r2SCAN+rVV10//rev-vdW-DF2 gives cyclo-C(CHC)CH(O)CHCCCH adsorbed on Ru(10-11) (remark: the same calculation in rev-vdW-DF2 missed its lab check) a formation energy relative to CH4(g), H2O(g) and H2(g) of 8.47 eV.
rev-vdW-DF2 predicts that CH3NC/Mo(321) (remark: this method missed its lab check) has a formation energy relative to CH4(g), NH3(g) and H2(g) of 1.07 eV.